Simulation summary

Crystal  System  Method  Remark  Result
hexagonal-phase La2O3(0001) hydroxylated to 10.0 OH groups/nm²  reaction MoCl5 → MoCl4* + Cl*, 1.20 nm² of surface per supercell  ωB97M-V//r2SCAN+rVV10  not checked against measurements; other bonds change too; the slab has a lower form; the surface has many forms, and lower ones may exist  energy of the adsorbed products relative to the separated reactants -4.83 eV
Ru (0001), bare  reaction [C3H3N2]* + Ru(tmm)(CO)3 → [C3H3N2]Ru(tmm)(CO)2* + CO (Ru(tmm)(CO)3 = tricarbonyl(trimethylenemethane)ruthenium) at a full inhibitor layer of imidazole (bound by imidazole → C3H3N2* + ½ H2; 4.4 per nm²), 1.57 nm² of surface per supercell  r2SCAN+rVV10  not checked against measurements; the separated products may be too high  ΔE, separated reactants → separated products 0.43 eV
a-MoO3 with 4.1 OH/nm² (Mo native oxide model)  reaction [C2H5O]* + HfCl4 → Cl* + [C2H5O]HfCl3 at a full inhibitor layer of ethanol (bound by EtOH + OH* → C2H5O* + H2O; 3.4 per nm²), less one molecule per cell,, 1.46 nm² of surface per supercell  optB88-vdW//r2SCAN+rVV10  not checked against measurements; one patch of a glass that a learned potential made; other bonds change too  ΔE, separated reactants → separated products 0.19 eV
hydroxylated ZrO2(-111) in the monoclinic phase, with 4.5 bridging OH/nm²  reaction Zr(NMe2)4 → Zr(NMe2)4* (between the inhibitors; Zr(NMe2)4 = tetrakis(dimethylamido)zirconium) at a full inhibitor layer of butanethiol (bound by BuSH + OH* → C4H9S* + H2O; 3.0 per nm²), less one molecule per cell,, 1.33 nm² of surface per supercell  r2SCAN+rVV10  not checked against measurements  energy of the adsorbed products relative to the separated reactants -1.92 eV
H-terminated Ge(100)-(2×1), one H per surface dimer atom  reaction Ge-H* + MoCl5 → Ge-Cl* + MoHCl4, 1.28 nm² of surface per supercell  HSE06-D3(BJ)//r2SCAN+rVV10 with a ωB97M-V cluster correction  not checked against measurements  ΔE, separated reactants → separated products -0.32 eV
pristine RuO2(110)  reaction Hf(NMe2)4 → Hf(NMe2)3* + NMe2* (Hf(NMe2)4 = tetrakis(dimethylamido)hafnium), 1.18 nm² of surface per supercell  rev-vdW-DF2//r2SCAN+rVV10  not checked against measurements; its electronic state is in doubt; r2SCAN+rVV10's magnetism here may be an artefact  E(adsorbed products) − E(separated reactants), with the surface annealed -5.83 eV
TiN(111), with a full layer of O in the places of the next N, and H on one O in three  reaction O-H* + WCl5 → O-WCl4* + HCl, 0.93 nm² cell  RPBE//r2SCAN+rVV10  not checked against measurements; other bonds change too  energy of the adsorbed products relative to the separated reactants 0.95 eV; ΔE, separated reactants → separated products 0.60 eV; product desorption energy -0.35 eV
amorphous HfO2 with 6.7 OH/nm²  reaction O-H* + HfCpCl3 → O-HfCl3* + CpH (HfCpCl3 = trichloro(cyclopentadienyl)hafnium) at a full inhibitor layer of acetylacetone (enol) (bound by Hacac + OH* → C5H7O2* + H2O; 3.3 per nm²), 1.19 nm² of surface per supercell  ωB97M-V//r2SCAN+rVV10  not checked against measurements; a surface atom is drawn up, over an unknown barrier; one patch of a glass that a learned potential made  energy of the adsorbed products relative to the separated reactants 0.46 eV; ΔE, separated reactants → separated products 0.95 eV
wurtzite-type CoO(0001) surface with a bridging OH coverage of 5.7 nm⁻² (model of the native oxide of Co)  reaction HfCl4 → HfCl3* + Cl* at a full inhibitor layer of (dimethylamino)trimethylsilane (bound by SiMe3(NMe2) + H* → SiC3H9* + C2H7N; 2.8 per nm²), 1.40 nm² of surface per supercell  r2SCAN+rVV10  not checked against measurements; a product has no bond to the surface, and might desorb; a surface atom is drawn up, over an unknown barrier  energy of the adsorbed products relative to the separated reactants -0.29 eV
amorphous WO3 with 4.1 OH per nm² (a model of tungsten's native oxide), carrying the product of MoO2(acac)2 → MoO2(acac)* + acac*  reaction MoO2(acac)* + H2 → (MoO2(acac)·H2)* (with its H-H bond parted), 1.46 nm² cell  HSE06-D3(BJ)//r2SCAN+rVV10  not checked against measurements; one patch of a glass that a learned potential made; other bonds change too; the path was followed in a higher electronic state; the precursor's own reaction is doubtful  energy of the adsorbed products relative to the separated reactants -0.86 eV
W (110), bare  reaction MoCp2H2 → MoH(C5H5)2* + H* (MoCp2H2 = bis(cyclopentadienyl)dihydridomolybdenum) at a full inhibitor layer of aniline (bound by aniline → C6H6N* + ½ H2; 2.7 per nm²), 1.48 nm² of surface per supercell  r2SCAN+rVV10  not checked against measurements; a spectator ligand has slipped on or left its metal; other bonds change too; the inhibitors move aside, over an unknown barrier  energy of the adsorbed products relative to the separated reactants 0.15 eV
amorphous SiO2 with 4.1 OH/nm²  reaction O-H* + Ru(EtCp)2 → O-Ru(EtCp)* + EtCpH (Ru(EtCp)2 = bis(ethylcyclopentadienyl)ruthenium) at a full inhibitor layer of (dimethylamino)dimethyl(3,3,3-trifluoropropyl)silane (bound by SiMe2(C2H4CF3)(NMe2) + H* → SiC5H10F3* + C2H7N; 2.1 per nm²), 1.45 nm² of surface per supercell  HSE06-D3(BJ)//r2SCAN+rVV10  not checked against measurements; one patch of a glass that a learned potential made; the slab has a lower form  energy of the adsorbed products relative to the separated reactants 1.67 eV
Mo (110), bare  reaction C4H10N* + H2 → BuNH2 + H* at a full inhibitor layer of butylamine (bound by BuNH2 → C4H10N* + ½ H2; 5.9 per nm²), 1.54 nm² of surface per supercell  optB88-vdW//r2SCAN+rVV10  r2SCAN+rVV10 missed its lab check on layers' densities and losses  energy of the adsorbed products relative to the separated reactants -0.18 eV; ΔE, separated reactants → separated products 1.13 eV; product desorption energy 1.31 eV
hydroxyl-covered wurtzite ZnO(0001) (bridging OH coverage 5.6 nm⁻²)  reaction O-H* + HfCl4 → O-HfCl3* + HCl at a full inhibitor layer of butanethiol (bound by BuSH + OH* → C4H9S* + H2O; 5.5 per nm²), less one molecule per cell,, 1.44 nm² of surface per supercell  optB88-vdW//r2SCAN+rVV10  not checked against measurements; other bonds change too; the polar slab has an unscreened field  ΔE, separated reactants → separated products 0.04 eV
Cu (111), bare  reaction AlH3(NMe3) → AlH3* + NMe3* (AlH3(NMe3) = trihydrido(trimethylamine)aluminium) at a full inhibitor layer of butanethiol (bound by BuSH → C4H9S* + ½ H2; 6.1 per nm²), 1.48 nm² of surface per supercell  rev-vdW-DF2//r2SCAN+rVV10  not checked against measurements; includes a rearrangement of the surface; other bonds change too; the inhibitors move aside, over an unknown barrier  energy of the adsorbed products relative to the separated reactants -0.32 eV
pristine C54-TiSi2(001)  reaction C4H12NSi* → CH3* + C3H9NSi* at a full inhibitor layer of bis(dimethylamino)dimethylsilane (bound by SiMe2(NMe2)2 → SiC4H12N* + C2H6N*; 1.3 per nm²), 1.57 nm² of surface per supercell  RPBE//r2SCAN+rVV10  r2SCAN+rVV10 missed its lab check on layers' densities and losses; the products may lie far above their lowest places; the slab has a lower form  reaction energy to the adsorbed products 0.75 eV